DFT results

We ran hybrid DFT (HSE06) on Pd2Hf3Si4 (C2/m) and found that its formation enthalpy is -0.83 eV atom⁻¹.

We ran DFT (r2SCAN) on AlNi₃La₂Ge₄ (P4̄m2) and found that its formation enthalpy is -0.71 eV atom⁻¹.

We ran DFT (LDA) on Ni₃Pt₃Co (R3m) (remark: doubtful: it includes the strain energy of another functional's geometry) and found that its formation enthalpy is 0.05 eV atom⁻¹.

We ran hybrid DFT (HSE06) on Zn₃La₂Ba (P4/mmm) (remark: doubtful: it includes the strain energy of another functional's geometry) and found that its formation enthalpy is -0.27 eV atom⁻¹.

We ran DFT (PBEsol) on Cd₄S₂TeSe (I4̄) and found that its formation enthalpy is -0.53 eV atom⁻¹.

When a freestanding sheet of ordered WS₁.₅Se₀.₅ (P2₁/m) (1L) is calculated with rev-vdW-DF2, the formation enthalpy is -0.79 eV atom⁻¹.

We ran DFT (PBEsol) on La4YGa5 (P4/mmm) and found that its formation enthalpy is -0.58 eV atom⁻¹.

When AuAg₇Ti₄ (I4mm) is calculated with PET-OMat-S (machine-learned potential), the formation enthalpy is -0.07 eV atom⁻¹.